DFT results

formula & space group & method & net spin moment [Bohr magnetons per atom] \\
\hline
Li3 Ni2 O6 V1 & C2/m, monoclinic & r²SCAN & 0.33 \\